[DFT-r2SCAN] orthorhombic Mg3SSeTe (Imm2): unit cell dimension a = 4.274 Å, unit-cell parameter b = 4.277 Å, unit-cell edge length c = 17.82 Å
[DFT-PBEsol] CuPt-ordered InGaP2: unit cell dimension a = 3.974 Å, unit-cell edge length c = 19.99 Å, calculated density = 4.493 g/cm3, average nearest-neighbor distance ⟨dNN⟩ = 2.336 Å, closest atom–atom distance = 2.198 Å
[DFT-PBEsol] NiCuSi (F-43m): unit cell dimension a = 5.371 Å, calculated density = 6.444 g/cm3, average nearest-neighbor distance ⟨dNN⟩ = 2.326 Å, closest atom–atom distance = 2.326 Å
[DFT-PBEsol] carobbiite (KF): unit cell dimension a = 5.291 Å, calculated density = 2.605 g/cm3, average nearest-neighbor distance ⟨dNN⟩ = 2.645 Å, closest atom–atom distance = 2.645 Å; vs experiment: a = 5.347 Å (298 K), density 2.48 g/cm³ (carobbiite)